DFT results

* TiSnTe4 in P3m1: DFT-HSE06 N(E) within ~0.2 eV of E_F 0.237 states/eV per atom